crystal; symmetry; case; method; remark; formation energy [eV]
tetragonal ScPd12Sn3; P4/mmm, #123; point defect V_Sn⁰ (site 1 of 2), 32-atom cell, from the pure elements; r2SCAN-L; doubtful: it includes the strain energy of another functional's geometry; 3.04
tetragonal Ba2CuO2F2; I4/mmm, #139; point defect O_i⁰, 35-atom cell, from the pure elements; PBEsol; -; 0.30
cubic MoCr2; Fd-3m, #227; point defect V_Mo⁰, 24-atom cell, Mo-rich; r2SCAN; -; 3.35
orthorhombic YSc2In3N6; Pmm2, #25; point defect Sc_In⁰ (site 3 of 3), 24-atom cell, from the pure elements; HSE06; doubtful: it includes the strain energy of another functional's geometry; -4.45
trigonal TiMoAlN; P-3m1, #164; point defect V_Mo⁰, 32-atom cell, from the pure elements; SG4; doubtful: it includes the strain energy of another functional's geometry; 0.68
tetragonal PtNi5Al6; P4/mmm, #123; point defect Ni_Pt⁰, 48-atom cell, from the pure elements; HSE06; doubtful: it includes the strain energy of another functional's geometry; 0.70
CaIrPtSi2; P4/nmm; neutral Pt-on-Ir antisite, 30-atom cell, from the pure elements; rMS-RPBEl; doubtful: it includes the strain energy of another functional's geometry; -0.20
rhombohedral In4Al3PAs6; R3m, #160; point defect In_i⁰, 42-atom cell, from the pure elements; PBEsol+D3(BJ); doubtful: it includes the strain energy of another functional's geometry; 2.53
trigonal TaMo3Se7Te; P3m1, #156; point defect Se_Mo⁰ (site 2 of 3), 36-atom cell, from the pure elements; r2SCAN+SOC; doubtful: it includes the strain energy of another functional's geometry; 4.84
monoclinic Sr2MgZnBi4; C2, #5; point defect Zn_Mg⁰, 32-atom cell, from the pure elements; PET-OMat-S+D3(BJ) (machine-learned potential); -; 0.67
trigonal Ti5Cu3Al2; P3m1, #156; point defect V_Cu⁰ (site 3 of 3), 40-atom cell, from the pure elements; r2SCAN; -; 1.28
TiPt4S3Se7; P3m1; neutral Se-on-S antisite (site 3 of 3), 45-atom cell, from the pure elements; N12; doubtful: it includes the strain energy of another functional's geometry; -0.19
tetragonal MgWPd6; P4/mmm, #123; point defect V_Pd⁰ (next to 2 Mg, 8 Pd and 2 W), 32-atom cell, from the pure elements; HSE06; doubtful: it includes the strain energy of another functional's geometry; 2.28
KNa2PO3S; Cm; neutral S-on-P antisite, 32-atom cell, from the pure elements; MACE-MPA-0 (machine-learned potential); -; 3.76
monoclinic CsCu2Cl2I; P21/m, #11; point defect Cl_i⁰, 24-atom cell, from the pure elements; MACE-MPA-0+D3(BJ) (machine-learned potential); -; -0.30
tetragonal Sr2Rh4Sn3Bi; P-4m2, #115; point defect V_Sr⁰, 30-atom cell, from the pure elements; LDA; doubtful: it includes the strain energy of another functional's geometry; 4.05